First-principles data

[DFT (PBEsol)] In2GaBSb4 [Pm]: average volume per atom = 28 Å^3/atom
[SCAN] KHBr₂ [I4/mcm]: average volume per atom = 27 Å^3/atom
[DFT (r2SCAN)] Y₂Au₂Bi [P4/mbm]: average volume per atom = 24 Å^3/atom
[PET-OMat-S (machine-learned potential)] LaIrZn [P-62m]: average volume per atom = 21 Å^3/atom